Simulation summary

DFT (PBEsol) run on zinc tantalum oxide (Zn3Ta2O8) in C2/c, neutral V_{O} (site 4 of 4), 26-atom cell finished: mean outward shift of the defect site's first shell of neighbours = -0.149 Å, largest shift of a host atom = 0.559 Å
DFT (PBE) run on intermetallic PtFe in C2/m, neutral V_{Pt}, 32-atom cell finished: mean outward shift of the defect site's first shell of neighbours = -0.050 Å, largest shift of a host atom = 0.055 Å
DFT (PBE) run on ordered CdSe0.5Te0.5 in P3m1, neutral V_{Se} (site 1 of 3), 36-atom cell finished: mean outward shift of the defect site's first shell of neighbours = 0.042 Å, largest shift of a host atom = 0.967 Å
DFT (PBE) run on Ge2Si in P3m1, neutral Si_{Ge} (site 8 of 8), 36-atom cell finished: mean outward shift of the defect site's first shell of neighbours = -0.044 Å, largest shift of a host atom = 0.046 Å
DFT (PBEsol) run on ordered Sc0.75In0.25N in Cmmm, neutral V_{Sc} (site 1 of 2), 32-atom cell finished: mean outward shift of the defect site's first shell of neighbours = 0.160 Å, largest shift of a host atom = 0.161 Å
DFT (PBEsol) run on tungsten titanium oxide (WTi3O8) in Cmmm, neutral V_{O} (site 3 of 3), 24-atom cell finished: mean outward shift of the defect site's first shell of neighbours = -0.101 Å, largest shift of a host atom = 0.405 Å
DFT (PBE) run on ordered Ge0.75Si0.25O2 in Cmmm, neutral Si_{Ge} (site 1 of 2), 24-atom cell finished: mean outward shift of the defect site's first shell of neighbours = -0.068 Å, largest shift of a host atom = 0.089 Å
DFT (PBEsol) run on GeSi5N8 in Pm, neutral N vacancy (site 7 of 8), 28-atom cell finished: mean outward shift of the defect site's first shell of neighbours = -0.082 Å, largest shift of a host atom = 0.140 Å
DFT (PBEsol) run on ordered Cd0.25Zn0.75O in Amm2, neutral V_{Zn} (site 2 of 2), 32-atom cell finished: mean outward shift of the defect site's first shell of neighbours = 0.233 Å, largest shift of a host atom = 0.588 Å
DFT (PBEsol) run on gamma-CuI in F-43m, neutral I vacancy, 32-atom cell finished: mean outward shift of the defect site's first shell of neighbours = 2.401 Å, largest shift of a host atom = 2.401 Å
DFT (PBEsol) run on intermetallic AgCuAl in P3m1, neutral V_{Cu}, 27-atom cell finished: mean outward shift of the defect site's first shell of neighbours = 0.004 Å, largest shift of a host atom = 0.116 Å
DFT (PBEsol) run on Ti3CN2 in I4/mmm, neutral V_{C}, 30-atom cell finished: mean outward shift of the defect site's first shell of neighbours = 0.095 Å, largest shift of a host atom = 0.144 Å